Simulation summary

Task: estimate the PBE+SOC result for LiNbO2 (lithium niobite) [P63/mmc, No. 194] (at p = 4.5 GPa).
Answer: harmonic mean of the directional hole effective masses 0.663 m0

Task: estimate the PBEsol result for Ge2 Nb1 O8 Zr1 [I-4m2, No. 119].
Answer: density ρ 5.491 g/cm^3, mean nearest-neighbour (NN) spacing 1.815 Å, a 6.669 Å, c-axis length 6.220 Å and ⟨dNN⟩ (Nb site, 8-fold coordination) 2.160 Å

Q: What does PBEsol give for an ultrathin sheet of AsI3 (arsenic triiodide) (both in-plane lattice constants changed by +1%)?
A: The calculated smallest direct gap is 2.308 eV.

Task: estimate the PBEsol result for Cd1 Tl1 [Pmma, No. 51] (with the lattice vectors of MgCd).
Answer: mean density of states in a window of roughly ±0.4 eV centred on EF 0.346 states/eV per atom, Drude ħω_p (rms average over x, y and z) 9.249 eV and directionally averaged resistivity–mean free path product 8.211 10⁻¹⁶ Ω m²

Q: What does PBE give for Ag2 Cu1 Sn1 [Pmm2, No. 25] (+3% equibiaxial strain in (010), other strain components zero)?
A: The calculated bandgap is 0.00 eV.

Task: estimate the SevenNet-l3i5 (machine-learned potential) result for Ge4 Ni3 Ru5 [Pmm2, No. 25] (remark: without LO-TO splitting).
Answer: highest phonon wavenumber at q = 0 (without LO–TO splitting) 307 cm^-1

Task: estimate the PBE result for MnHg2S3 [I-4m2].
Answer: max. atomic spin moment ms 4.436 μ_B

Q: What does rigid-ion Morse (force field) give for Ge1 O8 Si2 Zr1 [C2, No. 5]?
A: The volume is 16.1 A^3/atom.

Task: estimate the HSEsol result for Hf2 S3 Se1 [P3m1, No. 156].
Answer: calculated smallest direct gap 2.123 eV

Q: What does PBE give for Na3 O2 Rb1 [P-3m1, No. 164] (with the lattice vectors of RbAg3O2) (remark: doubtful: the gap is so narrow that the bands may be inverted)?
A: The average electron effective mass is 0.22 m0.

Q: What does r2SCAN+D3(BJ) give for O2 Sn1 Zn1 [Pm, No. 6] (at p = 16 GPa)?
A: The volume is 12.3 A^3/atom.

Task: estimate the PET-OMat-S+D3(BJ) (machine-learned potential) result for Ga6 S1 Se5 [Cm, No. 8].
Answer: compression modulus 32 GPa